DFT results

At the r2SCAN level, Mg5 Sc6 Tl1 (space group Cmmm) shows a formation energy from the elements of -0.12 eV atom⁻¹.
At the r2SCAN level, W2Co3Ir3 (space group Pm) shows a formation energy from the elements of -0.16 eV atom⁻¹.
At the r2SCAN level, BaCaAu2P2 (space group P-3m1) shows a formation energy from the elements of -1.03 eV atom⁻¹.
At the r2SCAN level, silicon (Si) (space group Cmcm) shows a formation energy from the elements of 0.13 eV atom⁻¹.
According to r2SCAN, Au3 Mg2 Zn5 (space group Cmc21) has a formation energy from the elements of -0.30 eV atom⁻¹.
According to r2SCAN, Bi1 F1 La2 N1 (space group I-4m2) has a formation energy from the elements of -2.20 eV atom⁻¹.
According to r2SCAN, V12AlSn2Sb (space group Pmmm) has a formation energy from the elements of -0.16 eV atom⁻¹.
At the r2SCAN+rVV10 level, Be1 Ce1 Rb1 Se4 (space group P21/m) shows a formation energy from the elements of -1.39 eV atom⁻¹.
At the r2SCAN level, Al1 Ir1 La4 (space group F-43m) shows a formation energy from the elements of -0.51 eV atom⁻¹.
At the r2SCAN+rVV10 level, As4 Cl1 Cu1 S3 (space group Pbcm) shows a formation energy from the elements of -0.28 eV atom⁻¹.
At the r2SCAN+rVV10 level, Na3AcS3 (space group R-3) shows a formation energy from the elements of -1.70 eV atom⁻¹.
At the r2SCAN+rVV10 level, Cr1 Pd3 Te8 (space group C2/m) shows a formation energy from the elements of -0.35 eV atom⁻¹.